Simulation summary

## CoRuY2 (Fm-3m), (110) slab, 9.4 Å film
HSE12s results
remark: doubtful
electron work function: 3.23 eV

## CuLa3 (Pnma), (100) slab, 7.0 Å film
DFT (PBEsol) results
electron work function: 3.00 eV

## CuPt2Co (I4/mmm), (100) slab, 7.6 Å film
vdW-DF-C09 results
electron work function: 5.08 eV

## SnCuNb (Pnma), (010) slab, 7.8 Å film
DFT (PBEsol) results
electron work function: 4.28 eV